rock-salt MgO co-substituted on the Mg site by 2 Ti and 4 Li in 16 formula units, lowest arrangement found, stress-free, space group C2/m, pseudocubic axes a ≤ b ≤ c by GGA-PBEsol (remark: not checked against measurements) => unit cell parameter a 4.179 Å, b-axis length 4.179 Å, lattice constant c 4.196 Å, cell volume per formula unit 18.32 Å^3, maximum absolute deviation of the lattice angles α, β, γ from 90° 0.1 °
rutile TiO2 with 1 Ti replaced by Be and 2 by Sb in a supercell of 16 formula units, lowest arrangement found, stress-free, space group P1, the ideal rutile cell's axes a ≤ b by LDA (remark: not checked against measurements; the rutile cell is partly reconstructed; the rutile cell can't hold a distortion that may lower it) => unit cell parameter a 4.562 Å, b-axis length 4.612 Å, lattice constant c 2.930 Å, cell volume per formula unit 30.82 Å^3, maximum absolute deviation of the lattice angles α, β, γ from 90° 0.1 °
perovskite-type BaTiO3 in which sodium replaces 4 of the barium atoms and niobium replaces 4 of the titanium atoms in 8 formula units, one quasi-random cell, stress-free, space group Cc, pseudocubic axes a ≤ b ≤ c by r2SCAN+rVV10 (remark: not checked against measurements) => unit cell parameter a 3.958 Å, b-axis length 3.994 Å, lattice constant c 3.994 Å, cell volume per formula unit 63.14 Å^3, ⟨B–X–B⟩ angle (B = octahedral cation, X = bridging anion) 172.0 °, maximum absolute deviation of the lattice angles α, β, γ from 90° 0.4 °
AlN, layered hexagonal, buckling suppressed by constraint, cation-site dopants Mg (8.33%) and Si (8.33%), clamped to the wurtzite phase's (0001) plane at +3% biaxial strain, one quasi-random Al40Mg4Si4N48 cell by GGA-PBEsol (remark: not checked against measurements) => a lattice parameter 3.212 Å, c 4.258 Å
yttrium- and antimony-doped TiO2 anatase (1 Y and 1 Sb in place of titanium in 16 formula units), lowest arrangement found, stress-free, space group C2, the ideal anatase cell's axes a ≤ b by r2SCAN+rVV10 (remark: not checked against measurements) => unit cell parameter a 3.809 Å, b-axis length 3.809 Å, lattice constant c 9.722 Å, cell volume per formula unit 35.26 Å^3, maximum absolute deviation of the lattice angles α, β, γ from 90° 0.1 °
Pca2₁ ZrO2 with Al on 3.12% and V on 3.12% of the cation sites, stress-free, one quasi-random Zr30AlVO64 cell by r2SCAN+rVV10 (remark: not checked against measurements) => a lattice parameter 5.287 Å, b-axis lattice constant 5.042 Å, c 5.070 Å
rock salt AlN with Sr on 8.33% of the cation sites and Sn on 8.33% of the cation sites, stress-free, one quasi-random Al40Sr4Sn4N48 cell by LDA (remark: not checked against measurements) => a lattice parameter 4.195 Å
NaCl-type AlN with 8.33% In and 8.33% Lu substitution on the cation sublattice, stress-free, one quasi-random Al40In4Lu4N48 cell by GGA-PBEsol (remark: not checked against measurements) => a lattice parameter 4.182 Å
rock salt AlN with Mg on 25% of the cation sites and W on 8.33% of the cation sites, stress-free, one quasi-random Al32Mg12W4N48 cell by LDA (remark: not checked against measurements) => a lattice parameter 4.109 Å
rutile TiO2 with 1 Zn substituting for Ti and 1 Zn interstitial per 8 formula units, lowest arrangement found, stress-free, space group P1, the ideal rutile cell's axes a ≤ b by r2SCAN+rVV10 (remark: not checked against measurements; functionals give different forms of the rutile cell) => unit cell parameter a 4.615 Å, b-axis length 4.786 Å, lattice constant c 2.955 Å, cell volume per formula unit 32.63 Å^3, maximum absolute deviation of the lattice angles α, β, γ from 90° 0.3 °
(001) TiO2/GeO2 SL (anatase), 5 and 1 cation planes in turn, stress-free, space group I-4m2, the ideal anatase cell's axes a ≤ b by LDA (remark: not checked against measurements) => unit cell parameter a 3.714 Å, b-axis length 3.714 Å, lattice constant c 9.547 Å, cell volume per formula unit 32.92 Å^3
AlN, layered hexagonal, buckling suppressed by constraint, cation-site dopants Zn (16.7%) and Hf (16.7%), clamped to the wurtzite phase's (0001) plane at -1% biaxial strain, one quasi-random Al32Zn8Hf8N48 cell by r2SCAN+rVV10 (remark: not checked against measurements) => a lattice parameter 3.181 Å, c 4.680 Å